First-principles data

As measured, SnO2 (P42/mnm) has a band gap of 3.7 eV (rutile, 0 K). When cassiterite (stannic oxide) is calculated with GW (G0W0@PBE), the calculated min. direct gap is 1.735 eV.

We ran PBEsol on LiZn2O3 (space group C2/c) (-2.4% strain along [010], no Poisson relaxation) (remark: doubtful) and found that its DOS within ~0.4 eV of EF is 0.562 states/eV per atom.

We ran HSE06@PBE on MgGeO2 (space group P4mm) (at p = 1.5 GPa) and found that its calculated min. direct gap is 2.547 eV.

When ordered W0.25Mo0.75S2 (space group Cmcm) is calculated with PET-OMat-S+D3(BJ) (machine-learned potential), the E_form is -1.00 eV per atom.

We ran PBEsol on Li2NbBiO6 (space group R-3) (-1% biaxial strain in the (11-20) plane) and found that its calculated min. direct gap is 1.832 eV.

When La2CoZn8 (space group P4/mmm) is calculated with PBE, the E_form is -0.10 eV per atom.

We ran Stillinger-Weber (force field) on an atomically thin sheet of molybdenum diselenide (MoSe2) (remark: without LO-TO splitting) and found that its ω_max(Γ) is 403 cm^-1.

When InCu7O4 (space group R-3m) is calculated with PBE (remark: doubtful: the gap is so narrow that the bands may be inverted), the electron effective mass m* is 0.16 m0.

When TiSiC2 (space group P3m1) is calculated with PBE (remark: doubtful), the hole conductivity effective mass (directional harmonic mean) is 1.953 m0.

When ordered TiGe0.5Si0.5 (space group P4/mmm) is calculated with LDA, the DOS within ~0.2 eV of EF is 0.596 states/eV per atom and the ⟨vF⟩ is 4.076 10⁵ m/s.

When ordered Ga0.2Al0.8P0.8As0.2 (space group R3m) (at p = 6 GPa) is calculated with PBEsol, the electron effective mass m* is 0.31 m0.

When ordered ZnSe0.75Te0.25 (space group P3m1) is calculated with r2SCAN+D3(BJ)-ATM, the electron effective mass m* is 0.13 m0.